Computed values

CoSi2, B step (close-packed, with a triangular microfacet) on the (111) surface, fluorite structure, unreconstructed, terrace ending in a whole Si-Co-Si layer, one layer high, from the vicinal (553) surface with terraces 14.1 Å wide, second lowest-energy edge termination in PBEsol at midway chemical potentials, whose least coordinated atom is Si with 4 neighbours, with 1 more Si atom per period than the crystal and its terraces would have, mean over the Si atoms with 7 neighbours within 2.76 Å
functional: DFT (PBEsol)
displacement Δz from the ideal bulk site along the outward normal of the vicinal surface: -0.02 Å
average change from bulk in the lengths of bonds to neighboring atoms: -0.8 %